Calculated properties

C17H10FN3O2 in P-1, #2, at 4.5 GPa / PET-OMat-S+D3(BJ) (machine-learned potential) (remark: without LO-TO splitting) / top optical phonon 3267 cm⁻¹